Simulation summary

Task: estimate the MACE-MPA-0 (machine-learned potential) result for a (110)-oriented surface of Ni₅Ta (space group C2/m) (film 12.8 angstroms in thickness).
Answer: surface formation energy 2.63 J/m2